First-principles data

rhombohedral ordered ZnSe0.5S0.5 (space group R3m, rhombohedral), F(S) by r2SCAN with HSE06 band edges => charge-state transition level (+/-) referenced to the VBM 1.98 eV, charge-state transition level (+/-) under the CBM 0.63 eV
C-type Sc2O3, H(i)–N(O) center by r2SCAN (remark: N_O–H_i(+5) may not be converged) => metastable charge-state transition level (5+/4+) referenced to the VBM 0.36 eV